compound	symmetry	system	functional	remark	result
HCOO coadsorbed with EtCp on Rh(111) (EtCp preadsorbed at 1.9 nm⁻²)	-	1.57 nm² of surface per periodic cell	rev-vdW-DF2	-	q_Bader(ads) -0.60 e; adsorbate-induced work function change 0.01 eV; maximum harmonic vibrational wavenumber of the adsorbate 2889 1/cm
*CH3CH2CH2CH → *CH3CH2CH2C + *H on the Al/Ru-terminated RuAl(110) facet	-	-	RPBE//rev-vdW-DF2	no saddle was found on the path	E_a along the proposed path (from the adsorbed reactant) 0.29 eV
monoclinic hafnium dioxide	-	Sr_Hf-Li_i pair, total magnetic moment 1 μB for q = 0 and 0 μB for q = -1, metastable configuration at q = -1	DD-r2SCAN	one charge is never the lowest (negative U); the host also self-traps holes; from an extrapolated curve; such barriers missed their lab check, and real ones can be far lower	classical hole capture barrier at charge -1 from the configuration coordinate diagram 0.00 eV; E_b (Marcus), hole capture, q = -1 0.00 eV
amorphous indium-gallium oxide (2:1 In:Ga)	-	O atom (bonded to 3 In; 2.79 Å from the defect) at interstitial H (charge +1; as a hydroxyl; nearest metals In at 2.6 Å, In at 2.8 Å, In at 2.8 Å, Ga at 3.3 Å and In at 3.6 Å)	HSE06 on r2SCAN geometries	such values missed their lab check; a learned potential made the glass	electric quadrupole coupling constant C_Q of the O-17 nucleus 4.98 MHz
wurtzite AlN	P63mc	interstitial H next to interstitial N, charge +1, C1 symmetry, local vibrational mode: the highest of 4, mainly a stretch of N-H	HSE06 at r2SCAN's lattice	-	harmonic vibrational wavenumber 3228 1/cm
In-Ga-Zn oxide (amorphous, 3:1:1 metal atomic ratio)	-	Zn atom (bonded to 4 O; to 3 O without the defect; 3.31 Å from the defect) at an O vacancy (charge +2; the missing O was bonded to 3 In; nearest metals In at 2.4 Å, In at 2.5 Å, In at 3.0 Å, Zn at 3.1 Å and In at 3.2 Å)	r2SCAN meta-GGA	such values missed their lab check; a learned potential made the glass	C_Q (e²qQ/h) of ⁶⁷Zn 32.5 MHz; η (EFG) 0.85
the reaction (CH3)3CNH2* → CH3C(CH2)(CH3)NH2* + H* on Ir(111) precovered with 2.5 Me-amd per nm²	-	1.61 nm² cell, Me-amd: N,N'-dimethylacetamidinate	RPBE//rev-vdW-DF2	the clean surface's cell may differ in width	ΔE_TS relative to the clean surface (gas-phase reference for both) 1.42 eV
the gas-phase protolysis WF5I + HI → WF4I2 + HF	-	-	PW6B95-D3(BJ)//ωB97X-D3(BJ)	the same calculation in ωB97M-V missed its lab check on activation energies; part of the path wasn't followed, so the barrier may be higher	activation enthalpy ΔH‡ at 298 K for the singlet pathway from isolated reactants 98.9 kJ/mol
pristine (0001) facet of α-phase Al2O3	-	C atom (bonded to 3 H and Si; one of 6 alike) of intact adsorbed SiMe3(NHSiMe3), at a coverage of 0.73/nm²	r2SCAN ΔSCF on r2SCAN+rVV10 geometries	not checked against measurements	core-level C 1s binding-energy shift (relative to C bonded to 3 H and Si in gaseous SiMe3(NHSiMe3)) -0.33 eV; initial-state part of the C 1s shift (relative to C bonded to 3 H and Si in gaseous SiMe3(NHSiMe3)) 0.65 eV
low-cristobalite SiO2 (101) facet terminated by single silanols at 4.9/nm²	-	N atom (in C5H15N2O3Sn; bonded to 2 C and Sn; accepting an H bond from O; one of 2 alike) of the adsorbed product of the step O-SnMe(NMe2)2* + O3 → O-Sn(NMe2)2(OOOMe)* (earlier: SnMe(NMe2)3 binds at O-H and loses NMe2 as HNMe2), at a coverage of 0.61/nm²	r2SCAN ΔSCF on r2SCAN+rVV10 geometries	its lab check passed, but had no case like this; the product may have lower forms	N 1s binding energy (referenced to the vacuum level of the adsorbate-free surface, calibrated to one measured line) 404.56 eV
c-BN:Se (F-43m) with Se_N on 6.25% of N sites, 5.3×10²¹ cm⁻³	-	periodically repeated neutral dopants, lattice constants fixed at the undoped r2SCAN values, no SOC	r2SCAN meta-GGA	the same calculation in HSE06 missed its lab check	rigid-band electron optical effective mass of the undoped host at equal carrier density 0.481 m₀; unscreened plasma energy E_p for an equal density of conduction electrons in the frozen band structure of the undoped crystal 3.90 eV
a shorted capacitor of wurtzite Al0.67Sc0.33N (0001) between Mo(110) electrodes	-	8 cation planes thick, ordered alloy with zigzag chains of the rarer cation, bcc Mo strained to fit the film, abrupt single-domain model, with 1 N removed and 1 O added for each outermost cation at its top interface, polarized away from the top interface, planes counted from the interface that the polarization points away from	r2SCAN+rVV10	not checked against measurements	out-of-plane polar shift between the cation and anion sublattices at cation layer 2 0.53 Å; out-of-plane polar shift between the cation and anion sublattices at cation layer 3 0.53 Å; out-of-plane polar shift between the cation and anion sublattices at cation layer 4 0.52 Å; out-of-plane polar shift between the cation and anion sublattices at cation layer 5 0.52 Å; out-of-plane polar shift between the cation and anion sublattices at cation layer 6 0.52 Å; out-of-plane polar shift between the cation and anion sublattices at cation layer 7 0.52 Å
Si2H6 on an otherwise clean Pd(111) surface	-	coverage 0.95 per nm², reacted: split into 2 × SiH (on Pd) and 4 × H (on Pd), 4 Si-H and 1 Si-Si bonds opened	RPBE	-	shortest adsorbate–surface Si–Pd distance 2.26 Å
Sr,W-codoped polar orthorhombic ZrO2 (Pca2₁) with 6.25% Sr and 6.25% W on the cation sites	-	0 GPa, one Zr28Sr2W2O64 quasirandom supercell, spatially uniform +P to −P switching, cross-plane oxygen motion through Pbcm	r2SCAN+rVV10	not checked against measurements	energy barrier for polarization reversal 112.2 meV per formula unit; energy of the polarization-reversed state with respect to the starting state, for a fixed dopant arrangement 0.8 meV per formula unit; P_s = ΔP/2 along the c axis 67.8 μC/cm²
pristine Al(111) surface	-	reaction Si2H6 → SiH3* + SiH3* (dissociative adsorption), cell cross-section 1.10 nm² parallel to the surface	r2SCAN+rVV10	this method missed its lab check on barriers; a lower path may exist	barrier height referenced to the adsorbed state 1.32 eV; transition-state energy relative to the separated reactants 1.03 eV; overall kinetic barrier (largest cumulative energy climb between any state and a later one) 1.32 eV
a-In-Ga-Zn-O (In:Ga:Zn = 2:3:1) containing an O_i defect	-	site that relaxes to a peroxide ion in charge state 0, with one O bonded to Ga at 1.90 Å and In at 2.16 Å and the second O to Ga at 1.94 Å and Zn at 2.18 Å, E_F = E_CBM, μ referenced to ½O2	r2SCAN meta-GGA	a learned potential made the glass; not checked against measurements, and a related check on crystals missed; a single hole may be bound too weakly; one site in one model; includes a lasting rearrangement of the glass	formation energy of the defect in the -1 charge state -0.47 eV